r2SCAN predicts that Sr2RhGa3 [P6/mmm] has a V/N of 25.0 Å³/atom.